With r²SCAN, we obtain for Zn₃CdS₄(100) surface [#215] (outermost layer half a layer of Zn, subsurface 2 S, from the bulk band edges) an electron affinity of 3.62 eV.
Calculations on half-Heusler SnRhTa(331) surface (outermost layer half a layer of Ta, subsurface Sn, from the bulk band edges) with HSE06 yield an electron affinity of 3.23 eV.
Calculations on the (100) surface of RbPrTe4 [P4/nbm] (ending in 2 Te over RbPr, from the bulk band edges) with HSE06 (remark: 4f levels left out) yield an electron affinity of 3.53 eV.
With HSE06, we obtain for the (110) surface of Zn8Se7S [F-43m] (ending in Zn4Se3S over Zn4Se4, from the bulk band edges) an electron affinity of 3.83 eV.